{"compound": "Gd2AlGe6", "space_group": "C2/m", "method": "r²SCAN", "volume per atom [Å³ per atom]": 20.4}
{"compound": "BaGaAlSe4", "space_group": "P4/nbm", "method": "r2SCAN+rVV10", "bulk elastic modulus [GPa]": 33}